Formula  Symmetry  System  Theory  Remark  Result
a-GaZnO (Ga:Zn = 5:1)  -  O atom (bonded to 3 Ga at 1.87 to 1.95 Å) (the higher in coupling of 2 such), no defects, quench #4  r2SCAN with semicore states  such values missed their lab check; a learned potential made the glass  oxygen-17 quadrupolar coupling C_Q 4.78 MHz
elementary step Si₂Cl₆* → SiCl₂SiCl₃* + Cl* on CoSi₂(111) (Si termination) with acac pre-adsorbed at 3.4 per nm²  -  1.49 nm² cell, acac: acetylacetonate  rev-vdW-DF2  the layer has a lower arrangement that the search missed; counts from the reactant's rearranged layer; the top may be too high, as its layer is in a higher form than the reactant's; the barrier may be too low, as DFT didn't follow the whole path  d(Si–Cl) at the transition state for the bond being cleaved 2.43 Å; transition-state imaginary-mode wavenumber with immobile slab atoms, sign dropped 154 cm-1; Q_ads^TS (Bader, net) -0.77 e; zero-point energy correction to the forward activation energy -0.05 eV
a-InGaO (In:Ga = 1:2)  -  In atom (bonded to 6 O; to 7 O without the defect; 2.38 Å from the defect) at an O vacancy (charge +2; the missing O was bonded to 2 In and 2 Ga; nearest metals Ga at 2.3 Å, In at 2.4 Å, Ga at 2.4 Å, In at 2.4 Å and Ga at 3.3 Å)  DFT (r2SCAN)  not checked against measurements; a learned potential made the glass; without the cell's charged background, about 0.2 eV higher per unit of positive charge; with the core hole its sign may differ  In 1s XPS binding energy shift (initial-state approximation) referenced to the mean of all In sites in the defect-free film -0.12 eV; initial-state In 1s core-level binding energy shift relative to the same atom in the defect-free structure -0.01 eV
reaction Zr(Cp)* → Zr(cyclo[CCHCHCHCH])* + H* on Al-terminated D023-ZrAl3(110)  -  -  harmonic transition-state theory on optB88-vdW//rev-vdW-DF2  the same calculation in rev-vdW-DF2 missed its lab check on barriers  lg(k_fwd/s⁻¹) at 200 °C -5.4; lg(k_fwd/s⁻¹) at 300 °C -2.3; lg(k_fwd/s⁻¹) at 400 °C -0.1; lg(k_rev/s⁻¹) at 300 °C, site-normalised, unit coverages 2.4
adsorbate-free Ta(110)  -  reaction SiH3* → SiH2* + H* (further dissociation; following SiH4 → SiH3* + H*; the grafted Si is bonded to three Ta of the surface), 1.23 nm² surface cell  r2SCAN+rVV10  -  ΔE_ZPE of activation -0.05 eV; zero-point vibrational energy (ZPVE) correction to the reaction energy -0.02 eV
Ta at the Σ9 (114)[11̄0] symmetric tilt grain boundary in bcc W  -  substitutional solute on the W site, 2.35 atoms nm⁻²  r2SCAN + Landauer transport  this method missed its lab check on pure metals' clean boundaries; may not be converged  increase in resistance-area product over the clean boundary -0.060 fΩ m²; specific resistance 1.27 fΩ m²; average electron reflection coefficient 52.4 %; Landauer conductance per unit area 0.4140 ×10¹⁵ S/m²
interstitial boron at the (114)/[11̄0] symmetric tilt boundary in MoSi₂ (C11b structure)  -  one impurity atom per 0.81 nm²  RPBE  not checked against measurements  lowest segregation energy relative to an interstitial site in bulk MoSi₂ (negative = favored) -1.38 eV
a-InZnO (In:Zn = 1:2)  -  O atom (bonded to 1 In and 3 Zn; to 2 In and 2 Zn without the defect; 2.45 Å from the defect) at an O vacancy holding two H (charge +2; as one H on metal and a hydroxyl; the missing O was bonded to 1 In and 3 Zn; nearest metals Zn at 1.9 Å, Zn at 2.0 Å, In at 2.2 Å, Zn at 2.2 Å and Zn at 2.8 Å)  LAK on r2SCAN geometries  such values missed their lab check; a learned potential made the glass  oxygen-17 quadrupolar coupling C_Q -2.19 MHz
N on Si's site near the interface of pseudomorphic Si0.75Ge0.25 on Si(001)  -  3.1 Å from the interface 1 plane, in Si₀.₇₅Ge₀.₂₅, coordinated to 4 Si  hybrid DFT (HSE06)  one site in one model; shallow levels aren't counted  q(EF = E_VBM), Si₀.₇₅Ge₀.₂₅ 1 e; charge state with the lowest formation energy for EF at the CBM of Si₀.₇₅Ge₀.₂₅ -1 e
diamond-cubic Ge  -  complex formed by a substitutional N atom and a substitutional N atom, at the measured lattice, charge 0, D3d symmetry, local vibrational mode: the 3rd highest of 3  DFT (r2SCAN)  a nearby empty level may soften the modes too much; the cell may be too small  harmonic wavenumber 309 cm-1; vibrational wavenumber in the harmonic approximation using a cell with 64 sites and a single k point 311 cm-1; harmonic LVM frequency (defect nitrogen pair as ¹⁵N¹⁵N instead of ¹⁴N¹⁴N) 305 cm-1
monoclinic HfO₂  No. 14  Fe in an interstitial position, total magnetic moment 3 μB for q = +3 and 4 μB for q = +2  DD-r2SCAN  -  trap level Et − Ev (+3/+2) 2.09 eV; trap depth Ec − Et (+3/+2) 4.49 eV
reaction CH₂CHCH* + O* → CHCHCH* + OH* on the Rh(100) surface  -  -  rev-vdW-DF2  not checked against measurements  reaction energy for separately adsorbed reactants and products -0.27 eV
pristine AlN(101̄0)  -  F atom (bonded to Al of the surface; the lower in binding energy of 2 such) of reacted MoF6 (split into F4Mo (on Al and N) and 2 × F (on Al)), surface concentration Γ = 1.08 nm⁻²  PBEsol ΔSCF on r2SCAN+rVV10 geometries  its lab check passed, but had no case like this; other products may be lower  F 1s BE (vs. E_vac of the adsorbate-free surface, one-point calibration to experiment) 688.51 eV
hydroxylated α-Al₂O₃(0001) with a bridging OH density of 15.3 nm⁻²  -  band of the Si-O stretch of O bonded to two Al and Si (one mode per cell) at the reacting site after the step O-H* + SiMe2(NMe2)2 → O-SiMe2(NMe2)* + HNMe2, cell area 1.4 nm²  DFT (PBEsol)  the product may have lower forms  average length of the bonds undergoing the stretching vibration 1.652 Å
gas-phase dissociative electron attachment e⁻ + Hf(GeH3)(NMe2)3 → Hf(NMe2)3 + GeH3⁻  -  -  ωB97M-V//ωB97X-D3(BJ)  not checked against measurements  thermodynamic energy threshold E_thr at 0 K 1.56 eV
elementary step Al(dmap)(CH₃)* → Al(CH₃)* + dmap* on NiAl(100) (Al termination)  -  dmap: 1-dimethylamino-2-propoxide  harmonic transition-state theory on rev-vdW-DF2  this method missed its lab check on barriers; the barrier may be far too high, as the path may not begin at the reactant's lowest pose; DFT didn't follow the whole path  lg(k_fwd/s⁻¹) at 200 °C 7.5; lg(k_fwd/s⁻¹) at 300 °C 8.5; lg(k_fwd/s⁻¹) at 400 °C 9.1; lg(k_rev/s⁻¹) at 300 °C, site-normalised, unit coverages 3.1